Be11C4N2 (space group P-4m2, #115) by diffusion Monte Carlo on cohesion (with LDA's fixed nodes, against r2SCAN) -> DMC correction to the cohesive energy -0.29 eV per atom
B3 beryllium sulfide by diffusion Monte Carlo on cohesion (with LDA's fixed nodes, against r2SCAN+rVV10) -> DMC correction to the cohesive energy -0.31 eV per atom
LiScO2 (space group I41/amd) by diffusion Monte Carlo on cohesion (with LDA's fixed nodes, against r2SCAN) -> DMC correction to the cohesive energy -0.04 eV per atom
ClF (space group P21/c) by diffusion Monte Carlo on cohesion (with LDA's fixed nodes, against r2SCAN+rVV10) -> DMC correction to the cohesive energy -0.28 eV per atom
antiperovskite Ca3PN (space group Pnma, #62) by diffusion Monte Carlo on cohesion (with LDA's fixed nodes, against r2SCAN+rVV10) -> DMC correction to the cohesive energy -0.51 eV per atom
lithium metaborate (space group I-42d, #122) by diffusion Monte Carlo on cohesion (with LDA's fixed nodes, against r2SCAN) -> DMC correction to the cohesive energy 0.03 eV per atom
Be3AsP (space group I2_12_12_1, #24) by diffusion Monte Carlo on cohesion (with LDA's fixed nodes, against r2SCAN) -> DMC correction to the cohesive energy -0.27 eV per atom
cubic magnesium phosphide by diffusion Monte Carlo on cohesion (with LDA's fixed nodes, against r2SCAN) -> DMC correction to the cohesive energy -0.09 eV per atom
ordered CsBr0.5Cl0.5 (space group R-3m, #166) by diffusion Monte Carlo on cohesion (with LDA's fixed nodes, against r2SCAN) -> DMC correction to the cohesive energy 0.15 eV per atom
ScSiTe3 (space group R-3) by diffusion Monte Carlo on cohesion (with LDA's fixed nodes, against r2SCAN+rVV10) -> DMC correction to the cohesive energy -0.14 eV per atom
water (space group I4_1/amd, #141) by diffusion Monte Carlo on cohesion (with LDA's fixed nodes, against r2SCAN+rVV10) -> DMC correction to the cohesive energy -0.03 eV per atom
K3La(AsO4)2 (space group P2_1, #4) by diffusion Monte Carlo on cohesion (with LDA's fixed nodes, against r2SCAN) -> DMC correction to the cohesive energy 0.12 eV per atom
Ca3AsN (space group Pm-3m, #221) by diffusion Monte Carlo on cohesion (with LDA's fixed nodes, against r2SCAN+rVV10) -> DMC correction to the cohesive energy -0.40 eV per atom
MgBe2P2 (space group P-3m1, #164) by diffusion Monte Carlo on cohesion (with LDA's fixed nodes, against r2SCAN) -> DMC correction to the cohesive energy -0.26 eV per atom
magnesium aluminate spinel by diffusion Monte Carlo on cohesion (with LDA's fixed nodes, against r2SCAN+rVV10) -> DMC correction to the cohesive energy -0.17 eV per atom
Li2BeTeBr2 (space group R3m, #160) by diffusion Monte Carlo on cohesion (with LDA's fixed nodes, against r2SCAN) -> DMC correction to the cohesive energy 0.04 eV per atom